Simulation summary

| formula | space group | case | theory | remark | limiting overpotential available for splitting neutral water at the most stable facet from one-shot GW [eV] |
|---|---|---|---|---|---|
| CdRb₂SiSe₄ | No. 121 | (110) surface | band alignment in G0W0 (on r2SCAN's bands) | about 1.7 eV more on a face of like energy | -0.62 |